Computed values

| Compound | Symmetry | System | Functional | Electronic DOS in a window of about ±0.4 eV centered on the Fermi energy [states/eV per atom] |
|---|---|---|---|---|
| AlBNSb | R3m, no. 160 | Si_Al, 1 in 7 | DFT-PBE | 0.179 |
| Ta2Nb2TiC5 | Cm | neutral C vacancy (site 1 of 5), 30-atom cell | DFT-PBE | 0.336 |
| TaNb2C3 | P2/m, no. 10 | - | DFT-r2SCAN | 0.332 |
| BaSrHgBi2 | Ima2, no. 46 | - | WC | 0.252 |
| TaNbAl6 | P4/mmm, no. 123 | Hg_Al (next to 8 Al and 4 Ta), 1 in 24 | DFT-PBEsol | 0.206 |
| 4Hb-TaSe2 | P63/mmc | - | PBE+D3(BJ) | 0.532 |
| VZn3 | Pm-3m, no. 221 | Ga_Zn, 1 in 24 | DFT-PBE | 0.508 |
| maslovite (PtBiTe) | - | - | SCAN | 0.444 |